ordered Mg₀.₅Zn₀.₅O [P4/mmm], substitutional N on the O site (N_O) (next to 4 Mg and 2 Zn), 1 in every 16 substituted; PW91 (remark: doubtful: the moment doesn't fit the electron count, so bands are partly filled on this k-mesh); total magnetic moment per cell: 0.566 μ_B; highest spin moment of any atom: 0.158 μ_B
Ge₇Si₅Sn₂ [Cm], substitutional Ga on the Si site (Ga_Si) (site 3 of 5), 1 in every 15 substituted; r2SCAN+rVV10 (remark: doubtful); ΔE_sub: -0.35 eV
orthorhombic PdSi, (010)-oriented surface, 5.2 Å thick layer; PBEsol; mean nearest-neighbour distance: 2.389 Å; slab thickness between the outermost nuclei: 3.169 Å; minimum interatomic distance: 2.383 Å
CGe [R3̄m], (112̄0)-oriented surface, 13.0 Å thick layer; PBEsol; computed VBM–CBM gap: 0.00 eV
HfSi₈Ti₂W [Pm], neutral antisite Hf on the Ti sublattice (Hf_Ti) (site 2 of 2), 24-atom supercell, referenced to the pure elements; PBEsol (remark: doubtful: it includes the strain energy of another functional's geometry); formation enthalpy: 0.20 eV
IrPt2NiAl4 [Pmm2], Cd substituting for Al (next to 6 Al, 2 Ir and 6 Pt), 25% Cd; PBEsol; a-axis length: 2.916 Å; lattice parameter b: 4.361 Å; lattice parameter c: 9.043 Å; ⟨dNN⟩ (dopant site, 14-fold coordination): 2.937 Å; volume change per atom: 6.414 %
ordered InTe₀.₅Se₀.₅ [C2/m], freestanding sheet, layer count 1; r2SCAN+D3(BJ); conduction-band effective mass: 0.45 m0
AlAs₂Ga₃P₂ [Cm]; PBE; average volume per atom: 22.4 A^3/atom
ordered PtGe₀.₅Si₀.₅ [P4mm], (110)-oriented surface, 7.3 Å thick layer; PBE; N(E) within ~0.2 eV of EF: 0.272 states/eV per atom
Mo₆S₈Sn [R3̄], substitutional Se on the S site (Se_S) (3-fold site), doped with 6.25% selenium; LDA (remark: doubtful); N(E) within ~0.4 eV of EF: 0.470 states/eV per atom
ordered In₀.₅Ga₀.₅S [R3m], freestanding sheet, 2 monolayers; PBE+D3(BJ) (remark: doubtful); ionization energy: 5.69 eV
AlGaO₃ [Cm]; PBE; ΔHf: -2.41 eV/atom
CuLaO₄Sr [I4mm], (100)-oriented surface, 9.5 Å thick layer; LDA; E_vac − EF: 4.39 eV
Cl₆Li₂Re, neutral missing Re atom (v_Re) in a sheet, 36 atoms/cell; PBE; total magnetic moment per cell: 5 μ_B; highest spin moment of any atom: 1.583 μ_B
AlGaO₆Sc₂ [Cm], neutral missing Sc atom (v_Sc) (6-fold site), 30 atoms/cell; r2SCAN+D3(BJ)-ATM; computed widest DOS gap near the Fermi level EF: 3.262 eV; computed gap between the highest occupied and lowest unoccupied levels: 0.628 eV
CdPbTe₂ [R3̄m], substitutional Al on the Pb site (Al_Pb), doped with 25% aluminum; optB86b-vdW; N(E) within ~0.4 eV of EF: 0.191 states/eV per atom
CoGe₂NiSi₂ [R3̄m], (112̄0)-oriented surface, 5.8 Å thick layer; PBE; E_vac − EF: 4.71 eV
C₈HfTi₅W₂ [C2/m], neutral missing Ti atom (v_Ti) (site 1 of 3), 32 atoms/cell; r2SCAN; N(E) within ~0.4 eV of EF: 0.263 states/eV per atom
Se [P3121], Cl substituting for Se, 5.56% Cl; PBE+D3(BJ); a-axis length: 3.997 Å; lattice parameter c: 5.218 Å; ⟨dNN⟩ (dopant site, 2-fold coordination): 2.636 Å; volume change per atom: -0.781 %
fcc Ni, (001)-oriented surface, 8.7 Å thick layer; PBE (remark: doubtful); net magnetization: 0.65 μB/atom
As₂Mg₆PSb [Fmm2]; PBEsol; bulk modulus K: 46 GPa
H₆LiNaSi [F4̄3m], neutral missing H atom (v_H), 36 atoms/cell; LDA (remark: doubtful: the moment doesn't fit the electron count, so bands are partly filled on this k-mesh); computed widest DOS gap near the Fermi level EF: 0.923 eV; computed gap between the highest occupied and lowest unoccupied levels: 0.000 eV
SSb₂Te₂ [C2/m], (010)-oriented surface, 8.3 Å thick layer; PBE (remark: doubtful: the cells may differ in a second way, such as a distortion that only some of them made, so their differences needn't come from the stated change); electron affinity χ: 3.95 eV
KCd4P3 [R-3m], neutral K vacancy, under -3% of biaxial strain in the (0001) plane, 32-atom cell; PBEsol; mean radial displacement of the defect's first coordination shell (positive outward): -0.034 Å; largest displacement of a host atom: 0.123 Å